DFT results

Q: What does r²SCAN give for a nitrogen dangling bond with three Ga neighbours plus an added F atom, near the interface of an Al2O3 on Al0.25Ga0.75N(0001) stack (d = 1.2 Å into Al0.25Ga0.75N, interface 2: N-polar Al0.25Ga0.75N(000-1)/Al2O3) (remark: one site in one model; the site was built around H, so may be tight; a lower structure may be missing; the passivant doesn't stay bonded at the defect; the defect moves or rebonds away from this site; its depth differs with its charge; not checked against measurements)?
A: The energy of reaction for passivation, with the atomic chemical potential fixed by F2 molecules and EF at the centre of the Al0.25Ga0.75N band gap (negative if energy is released) is -2.41 eV and the energy of passivation by HF with release of 1/2 H2 (exothermic if negative), Fermi level at mid-gap of Al0.25Ga0.75N is 0.41 eV.

Q: What does LAK on r2SCAN geometries give for a Ga atom (bonded to 4 O; 3.33 Å from the defect) at an O vacancy (charge +2; the missing O was bonded to 1 Ga and 2 Zn; nearest metals Zn at 1.7 Å, Ga at 2.6 Å, Zn at 3.1 Å, Zn at 3.2 Å and Ga at 3.3 Å) in non-crystalline Ga-Zn oxide of metal composition Ga:Zn = 1:2 (remark: such values missed their lab check; a learned potential made the glass)?
A: The ⁷¹Ga quadrupolar coupling constant C_Q is 18.3 MHz.

Task: estimate the r²SCAN result for a Zn atom (bonded to 4 O; 3.16 Å from the defect) at an O vacancy holding one H (charge +1; as H on metal; the missing O was bonded to 1 Ga and 3 Zn; nearest metals Zn at 1.8 Å, Zn at 1.8 Å, Zn at 2.2 Å, Ga at 2.7 Å and Zn at 3.3 Å) in non-crystalline In–Ga–Zn oxide with [In]:[Ga]:[Zn] = 1:1:2 (remark: not checked against measurements; a learned potential made the glass; without the cell's charged background, about 0.2 eV higher per unit of positive charge; with the core hole its sign may differ).
Answer: Zn 1s BE shift (initial state only) vs. mean Zn BE of the defect-free film -0.07 eV and initial-state chemical shift of the Zn 1s XPS binding energy from the same atom's defect-free value 0.05 eV

Task: estimate the r²SCAN result for a Ga atom (bonded to 4 O; 2.62 Å from the defect) at an O vacancy holding one H (charge +1; as H on metal; the missing O was bonded to 3 Ga; nearest metals Ga at 1.9 Å, Ga at 1.9 Å, Ga at 2.6 Å, In at 3.2 Å and Ga at 3.3 Å) in non-crystalline In-Ga oxide of metal composition In:Ga = 1:2 (remark: not checked against measurements; a learned potential made the glass; without the cell's charged background, about 0.2 eV higher per unit of positive charge; with the core hole its sign may differ).
Answer: Ga 1s BE shift (initial state only) vs. mean Ga BE of the defect-free film 0.09 eV and initial-state chemical shift of the Ga 1s XPS binding energy from the same atom's defect-free value -0.10 eV

Q: What does r2SCAN+rVV10 give for a 6-atom W cluster on bare C54-TiSi2(001) (lowest form found, unreacted with the surface) (remark: this method missed its lab check; rests on an intact structure that is metastable against reacting with the surface; the thin slab distorts; the surface is metastable, as it has a lower form)?
A: The average adatom–adatom binding energy per atom of the cluster, isolated-adatom reference (positive = attractive) is 1.43 eV, the ΔE for detaching one adatom to infinite separation on the surface is 1.46 eV, the E_f/atom, referenced to the bulk metal is 1.84 eV, the cohesive energy per atom of the adsorbed cluster, including its bonding to the surface, vs. free atoms (positive = bound) is 6.51 eV, the binding energy relative to separate adsorbed clusters of 4 and 2 atoms (positive if bound) is 1.70 eV and the binding energy relative to separate adsorbed clusters of 3 and 3 atoms (positive if bound) is 2.16 eV.

Q: What does r2SCAN+rVV10//rev-vdW-DF2 give for CH3OH* → CH2OH* + H* on Ru(10-15) with 0.6 p-cymene molecules per nm² preadsorbed (1.69 nm² cell, cymene: p-cymene) (remark: not checked against measurements; the search may have missed a lower arrangement of the layer)?
A: The ΔrE for separately adsorbed species is -0.71 eV.

Task: estimate the HISS result for a defect pair of an O vacancy and C at the O position in alpha-quartz SiO2 (net magnetization 1 μB (q = -1), 0 μB (q = -2)) (remark: such values missed their lab check).
Answer: classical (Franck-Condon) emission energy for radiative electron capture at charge -1 0.23 eV, E_opt (vertical), electron photoionization to the conduction band from charge -2 3.45 eV, vertical photoluminescence energy for hole capture at charge -2 5.52 eV and E_abs for hole photoemission to the valence band from q = -1 (vertical) 8.75 eV

Q: What does r2SCAN+rVV10 give for a Cl atom (in ClF, which has no bond to the surface; bonded to F) of reacted ClF3 (split into ClF (with no bond to the surface) and 2 × F (on Hf)) on aminated monoclinic HfO2(001), with 3.8 bridging NH2 and 3.8 bridging OH per nm² (coverage 0.95 per nm²) (remark: the surface is metastable, as it has a lower form; other products may be lower)?
A: The length of the Cl–F bond is 1.65 Å and the perpendicular height above the outermost heavy atom of the adsorbate-free substrate is 2.5 Å.

Task: estimate the r2SCAN+rVV10 result for a neutral Ga atom on In's site in unpassivated clean InSb(110) surface (1.80 nm² surface cell) (remark: this method missed its lab check).
Answer: ΔE_seg(L6→L1, the top layer), negative for favourable segregation 0.06 eV, E_seg (layer 6 → layer 2), negative if favorable 0.00 eV, segregation energy, 6th atomic layer → 3rd atomic layer (negative = favourable) -0.01 eV and fourth-layer segregation energy, referenced to the sixth layer, negative if favourable 0.00 eV

Task: estimate the PBE0-D3(BJ)/SMD//B3LYP-D4 result for H2PO4⁻ attack on a Hf(OH)3-OHf(OH)3 cluster representing HfO2 with Hf–O bond rupture in aqueous medium (plus 3 explicit H2O, etchant conc. 1 M, route beginning with attachment of the incoming group to the metal) (remark: this method missed its lab check; the metal has fewer neighbors than in many solids, so may react far more easily than its film; the metal may hold too few waters; ωB97M-V's barriers on metals are below measured ones; forms with a further bridge, which can be much lower, were left out).
Answer: ΔG‡ at 25 °C (maximum rise in G from the reactants or any prior minimum) 37.9 kJ/mol and log10 of the per-bond transition state theory rate in s⁻¹ at 25 °C in 1 M etchant 6.2

Q: What does HSE06 give for a Ge dangling bond (backed by three Ge) near the interface of Al2O3 on Ge(001) (0.6 Å into the Ge from interface 2, the lower (001) face of Ge against Al2O3, total charge 0, reaction: among the atoms of Ge• + HCl, a step that breaks O-Al, Al-Cl, O-H and Al-Cl and forms Ge-Cl, Ge-H and Al-O) (remark: one path at one site in one model; a more direct path may be much lower; not checked against measurements)?
A: The energy of the transition state with respect to the neutral dangling bond plus free HCl is 1.79 eV.

Q: What does PBEsol on r2SCAN geometries give for Sb at the Ti position in TiN (No. 225) (chemical-potential range limited by precipitation of the pure elements or by vacancies forming spontaneously, without other compounds as competing phases) (remark: not checked against measurements)?
A: The defect formation energy of dissolved Sb, Ti-rich chemical potentials, bulk Sb reference is 6.99 eV and the defect formation energy of dissolved Sb, N-rich chemical potentials, bulk Sb reference is 4.45 eV.

Q: What does PBEsol give for the band of the bend of CH bonded to two C and two Mo (mixed with the C-C stretch of CH bonded to two C and Mo; the highest in wavenumber of 7 such; one mode per cell) at the reacting site before the step C5H5* → C5H4* + H* (earlier: Cp is adsorbed alone) on pristine Mo(110) slab (cell area 1.1 nm²) (remark: such values missed their lab check in r2SCAN+rVV10)?
A: The harmonic wavenumber is 1306 cm⁻¹.

Q: What does r²SCAN give for diffusion of the Ru vacancy along the coincidence interface of RuAl(110) with O-terminated α-quartz SiO2(0001) (10:6 heterointerface supercell, azimuthal angle 0°, misfit strain of 1.1% and -1% accommodated in SiO2) (remark: this method missed its lab check; an idealized interface; the host has moments that may be an artifact; not relaxed in its magnetic state; the interface was relaxed in a higher electronic state)?
A: The segregation energy relative to the same defect in bulk RuAl (negative = favourable) is -2.66 eV.

Q: What does HSE06 give for a defect pair of Na at the Zn position and Li at the Zn position in ZnO (charge -1, spin 1/2, about C1 symmetry, nucleus: Zn with 4 O at 1.95 to 1.99 Å, 1.99 Å from the atom with the most spin) (remark: the isotropic part lacks core polarization)?
A: The ⁶⁷Zn A-tensor principal value closest to zero is -16.3 MHz, the principal component of A(⁶⁷Zn) with the second-largest absolute value is -18.0 MHz and the largest-magnitude principal value of the ⁶⁷Zn hyperfine tensor is -22.6 MHz.

Q: What does rev-vdW-DF2 on r2SCAN+rVV10 geometries give for the reaction S-S + HBr → S-Br + H-S of one molecule with one S-S bond in non-crystalline GeS2 (minimum over the sampled bonds of this type) (remark: barely checked against measurements; a learned potential made the glass; probably about 0.2 eV too low, to judge by coupled cluster on molecules)?
A: The saddle-point energy (isolated molecule + pristine glass taken as zero) is 0.46 eV.